Computed values

Crystal; Symmetry; Method; Electron effective mass [m_0]
MgCd4Te2S3; Cm; DFT (PBEsol); 0.11